According to r2SCAN, orthorhombic Ca-La-Zn compound CaLaZn4 (space group Immm) has an interband imaginary permittivity ε″ at 3 eV of 5.1 and an interband imaginary permittivity ε″ at 5 eV of 7.3. According to r2SCAN, tetragonal Nb-Rh-Pt compound NbRh2Pt6 (space group P42/mnm) has an interband imaginary permittivity ε″ at 3 eV of 22 and an interband imaginary permittivity ε″ at 5 eV of 6.5. According to r2SCAN, tetragonal Sc-Zr-Al compound ScZr9Al2 (space group P4/mmm) has an interband imaginary permittivity ε″ at 3 eV of 16 and an interband imaginary permittivity ε″ at 5 eV of 6.9. According to r2SCAN, monoclinic tungsten arsenide W2As3 (space group P21/m) has an interband imaginary permittivity ε″ at 3 eV of 16 and an interband imaginary permittivity ε″ at 5 eV of 15. At the r2SCAN+rVV10 level, hexagonal Pd-Sn-Bi compound PdSn6Bi2 (space group P-62m) shows an interband imaginary permittivity ε″ at 3 eV of 13 and an interband imaginary permittivity ε″ at 5 eV of 4.1. According to r2SCAN, CaAu2Ge2 (space group I4/mmm) has an interband imaginary permittivity ε″ at 3 eV of 18 and an interband imaginary permittivity ε″ at 5 eV of 6.4. According to r2SCAN, cubic V-Re compound VRe (space group Pm-3m) has an interband imaginary permittivity ε″ at 0.5 eV of 169, an interband imaginary permittivity ε″ at 0.75 eV of 70, an interband imaginary permittivity ε″ at 1 eV of 37, an interband imaginary permittivity ε″ at 1.25 eV of 26, an interband imaginary permittivity ε″ at 1.5 eV of 28 and an interband imaginary permittivity ε″ at 2 eV of 24. At the r2SCAN+rVV10 level, tetragonal ordered YSb0.2As0.8 (space group I4/m) shows an interband imaginary permittivity ε″ at 0.5 eV of 1.5, an interband imaginary permittivity ε″ at 0.75 eV of 1.1, an interband imaginary permittivity ε″ at 1 eV of 6.1, an interband imaginary permittivity ε″ at 1.25 eV of 11, an interband imaginary permittivity ε″ at 1.5 eV of 13 and an interband imaginary permittivity ε″ at 2 eV of 10. At the r2SCAN level, rhombohedral Mg-Pd-Pt compound Mg4PdPt3 (space group R-3m) shows an interband imaginary permittivity ε″ at 0.5 eV of 120, an interband imaginary permittivity ε″ at 0.75 eV of 31, an interband imaginary permittivity ε″ at 1 eV of 18, an interband imaginary permittivity ε″ at 1.25 eV of 16, an interband imaginary permittivity ε″ at 1.5 eV of 15 and an interband imaginary permittivity ε″ at 2 eV of 13. According to r2SCAN, monoclinic zirconium zinc sulfide Zr4Zn2S (space group C2/m) has an interband imaginary permittivity ε″ at 3 eV of 11 and an interband imaginary permittivity ε″ at 5 eV of 7.0. According to r2SCAN, monoclinic Ca-Rh-Tl compound Ca2Rh2Tl3 (space group C2/m) has an interband imaginary permittivity ε″ at 0.5 eV of 61, an interband imaginary permittivity ε″ at 0.75 eV of 40, an interband imaginary permittivity ε″ at 1 eV of 39, an interband imaginary permittivity ε″ at 1.25 eV of 29, an interband imaginary permittivity ε″ at 1.5 eV of 20 and an interband imaginary permittivity ε″ at 2 eV of 18. At the r2SCAN level, orthorhombic Y-Sn compound YSn3 (space group Amm2) shows an interband imaginary permittivity ε″ at 3 eV of 14 and an interband imaginary permittivity ε″ at 5 eV of 6.2. At the r2SCAN level, tetragonal La-Ni-Ir-Sn compound LaNiIrSn2 (space group P4/nmm) shows an interband imaginary permittivity ε″ at 3 eV of 11 and an interband imaginary permittivity ε″ at 5 eV of 9.3. According to r2SCAN, CaRh3GeSi (space group P-6m2) has an interband imaginary permittivity ε″ at 0.5 eV of 46, an interband imaginary permittivity ε″ at 0.75 eV of 16, an interband imaginary permittivity ε″ at 1 eV of 20, an interband imaginary permittivity ε″ at 1.25 eV of 23, an interband imaginary permittivity ε″ at 1.5 eV of 22 and an interband imaginary permittivity ε″ at 2 eV of 17. At the r2SCAN level, hexagonal niobium copper aluminum silicide Nb3CuAl3Si2 (space group P-62m) shows an interband imaginary permittivity ε″ at 3 eV of 21 and an interband imaginary permittivity ε″ at 5 eV of 13. According to r2SCAN, hexagonal Ba-Co-In compound BaCo2In9 (space group P6/mmm) has an interband imaginary permittivity ε″ at 0.5 eV of 8.6, an interband imaginary permittivity ε″ at 0.75 eV of 31, an interband imaginary permittivity ε″ at 1 eV of 46, an interband imaginary permittivity ε″ at 1.25 eV of 60, an interband imaginary permittivity ε″ at 1.5 eV of 42 and an interband imaginary permittivity ε″ at 2 eV of 27. At the r2SCAN level, tetragonal lanthanum copper nitride La4Cu2N (space group I4/mmm) shows an interband imaginary permittivity ε″ at 0.5 eV of 42, an interband imaginary permittivity ε″ at 0.75 eV of 24, an interband imaginary permittivity ε″ at 1 eV of 23, an interband imaginary permittivity ε″ at 1.25 eV of 16, an interband imaginary permittivity ε″ at 1.5 eV of 14 and an interband imaginary permittivity ε″ at 2 eV of 16. According to r2SCAN, orthorhombic La-Pt-Au compound La5PtAu2 (space group Pbam) has an interband imaginary permittivity ε″ at 0.5 eV of 108, an interband imaginary permittivity ε″ at 0.75 eV of 64, an interband imaginary permittivity ε″ at 1 eV of 43, an interband imaginary permittivity ε″ at 1.25 eV of 31, an interband imaginary permittivity ε″ at 1.5 eV of 26 and an interband imaginary permittivity ε″ at 2 eV of 15. According to r2SCAN, La2Rh4Sn3Ge (space group P-4m2) has an interband imaginary permittivity ε″ at 3 eV of 8.9 and an interband imaginary permittivity ε″ at 5 eV of 7.4. According to r2SCAN, Ta3NiRu2 (space group Cmmm) has an interband imaginary permittivity ε″ at 3 eV of 21 and an interband imaginary permittivity ε″ at 5 eV of 15. At the r2SCAN level, cubic strontium boride SrB6 (space group Pm-3m) shows an interband imaginary permittivity ε″ at 0.5 eV of 0.00, an interband imaginary permittivity ε″ at 0.75 eV of 0.00, an interband imaginary permittivity ε″ at 1 eV of 0.01, an interband imaginary permittivity ε″ at 1.25 eV of 0.02, an interband imaginary permittivity ε″ at 1.5 eV of 0.03 and an interband imaginary permittivity ε″ at 2 eV of 0.20. According to r2SCAN, tetragonal cobalt manganese nitride Co3MnN4 (space group I-42m) has an interband imaginary permittivity ε″ at 0.5 eV of 90, an interband imaginary permittivity ε″ at 0.75 eV of 68, an interband imaginary permittivity ε″ at 1 eV of 47, an interband imaginary permittivity ε″ at 1.25 eV of 33, an interband imaginary permittivity ε″ at 1.5 eV of 27 and an interband imaginary permittivity ε″ at 2 eV of 22. According to r2SCAN, tetragonal La-Cu-In-Sn compound LaCu2InSn (space group P4/nmm) has an interband imaginary permittivity ε″ at 0.5 eV of 55, an interband imaginary permittivity ε″ at 0.75 eV of 29, an interband imaginary permittivity ε″ at 1 eV of 21, an interband imaginary permittivity ε″ at 1.25 eV of 15, an interband imaginary permittivity ε″ at 1.5 eV of 13 and an interband imaginary permittivity ε″ at 2 eV of 15. According to r2SCAN, EuCoOSe (space group P63mc) has an interband imaginary permittivity ε″ at 0.5 eV of 18, an interband imaginary permittivity ε″ at 0.75 eV of 12, an interband imaginary permittivity ε″ at 1 eV of 7.4, an interband imaginary permittivity ε″ at 1.25 eV of 4.1, an interband imaginary permittivity ε″ at 1.5 eV of 3.4 and an interband imaginary permittivity ε″ at 2 eV of 2.3. According to r2SCAN+rVV10, rhombohedral yttrium nickel telluride Y2NiTe (space group R3m) has an interband imaginary permittivity ε″ at 3 eV of 10 and an interband imaginary permittivity ε″ at 5 eV of 7.4. At the r2SCAN+rVV10 level, LaAtBr (space group Cmcm) shows an interband imaginary permittivity ε″ at 3 eV of 0.76 and an interband imaginary permittivity ε″ at 5 eV of 5.3. At the r2SCAN level, tetragonal Ba2Mg2GeSi (space group P4mm) shows an interband imaginary permittivity ε″ at 0.5 eV of 8.3, an interband imaginary permittivity ε″ at 0.75 eV of 4.4, an interband imaginary permittivity ε″ at 1 eV of 4.0, an interband imaginary permittivity ε″ at 1.25 eV of 4.6, an interband imaginary permittivity ε″ at 1.5 eV of 5.7 and an interband imaginary permittivity ε″ at 2 eV of 21. According to r2SCAN+rVV10, orthorhombic Sn3Te2S (space group Immm) has an interband imaginary permittivity ε″ at 3 eV of 16 and an interband imaginary permittivity ε″ at 5 eV of 3.1. At the r2SCAN level, tetragonal Ba-La compound BaLa (space group P4/nmm) shows an interband imaginary permittivity ε″ at 0.5 eV of 48, an interband imaginary permittivity ε″ at 0.75 eV of 37, an interband imaginary permittivity ε″ at 1 eV of 34, an interband imaginary permittivity ε″ at 1.25 eV of 26, an interband imaginary permittivity ε″ at 1.5 eV of 21 and an interband imaginary permittivity ε″ at 2 eV of 14. According to r2SCAN, rhombohedral Sc-Zn-Al compound Sc2Zn15Al2 (space group R-3m) has an interband imaginary permittivity ε″ at 3 eV of 26 and an interband imaginary permittivity ε″ at 5 eV of 4.9. At the r2SCAN level, VCoAs (space group F-43m) shows an interband imaginary permittivity ε″ at 3 eV of 22 and an interband imaginary permittivity ε″ at 5 eV of 7.2. According to r2SCAN, tetragonal Ba-Au-Zn-Sn compound Ba2Au3Zn4Sn (space group P-4m2) has an interband imaginary permittivity ε″ at 0.5 eV of 61, an interband imaginary permittivity ε″ at 0.75 eV of 43, an interband imaginary permittivity ε″ at 1 eV of 33, an interband imaginary permittivity ε″ at 1.25 eV of 32, an interband imaginary permittivity ε″ at 1.5 eV of 30 and an interband imaginary permittivity ε″ at 2 eV of 19.